{"formula": "isolated Mo adatom at a close-packed step of the Mo(110) surface", "xc": "transition-state theory on PBEsol with r2SCAN+rVV10's prefactor", "remark": "the same calculation in r2SCAN+rVV10 missed its lab check on barriers", "downhill hop rate across the step edge, per path, 25 °C [s⁻¹]": 2.1e-15, "downhill hop rate across the step edge, per path, 100 °C [s⁻¹]": 5.7e-10, "downhill hop rate across the step edge, per path, 250 °C [s⁻¹]": 0.00088, "downhill hop rate across the step edge, per path, 400 °C [s⁻¹]": 2.4}
{"formula": "isolated Rh adatom at an Sb-alloyed A-type step edge on Rh(111) (Sb in alternate edge sites)", "xc": "transition-state theory on PBEsol", "remark": "the same calculation in r2SCAN+rVV10 missed its lab check on barriers; the adatom is metastable, as it's lower once it enters or rearranges the surface; the added element's arrangement is assumed", "downhill hop rate across the step edge, per path, 25 °C [s⁻¹]": 0.99, "downhill hop rate across the step edge, per path, 100 °C [s⁻¹]": 310, "downhill hop rate across the step edge, per path, 250 °C [s⁻¹]": 220000, "downhill hop rate across the step edge, per path, 400 °C [s⁻¹]": 8.4e+06}
{"formula": "a single Ru adatom at a B step (with a triangular microfacet) of Cu(111)", "xc": "transition-state theory on RPBE with r2SCAN+rVV10's prefactor", "remark": "the same calculation in r2SCAN+rVV10 missed its lab check on barriers; the adatom is metastable, as it's lower once it enters or rearranges the surface", "downhill hop rate across the step edge, per path, 25 °C [s⁻¹]": 0.33, "downhill hop rate across the step edge, per path, 100 °C [s⁻¹]": 120, "downhill hop rate across the step edge, per path, 250 °C [s⁻¹]": 100000, "downhill hop rate across the step edge, per path, 400 °C [s⁻¹]": 4.3e+06}
{"formula": "isolated Ru adatom at the A-type step (square microfacet) of Ru(0001), with every third edge site occupied by Sb", "xc": "transition-state theory on PBEsol", "remark": "the same calculation in r2SCAN+rVV10 missed its lab check on barriers; the adatom is metastable, as it's lower once it enters or rearranges the surface; functionals disagree on its spin; the added element's arrangement is assumed", "downhill hop rate across the step edge, per path, 25 °C [s⁻¹]": 6.5e-06, "downhill hop rate across the step edge, per path, 100 °C [s⁻¹]": 0.025, "downhill hop rate across the step edge, per path, 250 °C [s⁻¹]": 300, "downhill hop rate across the step edge, per path, 400 °C [s⁻¹]": 55000}
{"formula": "a single Ir adatom at a B step (with a triangular microfacet), with Mn in every second site of its edge, of Ir(111)", "xc": "transition-state theory on PBEsol", "remark": "the same calculation in r2SCAN+rVV10 missed its lab check on barriers; the adatom is metastable, as it's lower once it enters or rearranges the surface; the added element's arrangement is assumed", "downhill hop rate across the step edge, per path, 25 °C [s⁻¹]": 1.2, "downhill hop rate across the step edge, per path, 100 °C [s⁻¹]": 350, "downhill hop rate across the step edge, per path, 250 °C [s⁻¹]": 220000, "downhill hop rate across the step edge, per path, 400 °C [s⁻¹]": 7.8e+06}
{"formula": "single Al atom adsorbed at an A-type, square-microfaceted step of Pt(111)", "xc": "transition-state theory on r2SCAN+rVV10 with PBEsol's prefactor", "remark": "this method missed its lab check on barriers; the slab's magnetism may be an artefact", "downhill hop rate across the step edge, per path, 25 °C [s⁻¹]": 32000, "downhill hop rate across the step edge, per path, 100 °C [s⁻¹]": 1.4e+06, "downhill hop rate across the step edge, per path, 250 °C [s⁻¹]": 1.1e+08, "downhill hop rate across the step edge, per path, 400 °C [s⁻¹]": 1.2e+09}
{"formula": "single Cu adatom at a densely packed step edge of W(110)", "xc": "transition-state theory on PBEsol with r2SCAN+rVV10's prefactor", "remark": "the same calculation in r2SCAN+rVV10 missed its lab check on barriers", "downhill hop rate across the step edge, per path, 25 °C [s⁻¹]": 2000, "downhill hop rate across the step edge, per path, 100 °C [s⁻¹]": 110000, "downhill hop rate across the step edge, per path, 250 °C [s⁻¹]": 1.1e+07, "downhill hop rate across the step edge, per path, 400 °C [s⁻¹]": 1.4e+08}
{"formula": "single Co atom adsorbed at an A-type, square-microfaceted step of Al(111)", "xc": "transition-state theory on r2SCAN+rVV10", "remark": "this method missed its lab check on barriers; the adatom is metastable, as it's lower once it enters or rearranges the surface", "downhill hop rate across the step edge, per path, 25 °C [s⁻¹]": 400, "downhill hop rate across the step edge, per path, 100 °C [s⁻¹]": 39000, "downhill hop rate across the step edge, per path, 250 °C [s⁻¹]": 7.3e+06, "downhill hop rate across the step edge, per path, 400 °C [s⁻¹]": 1.3e+08}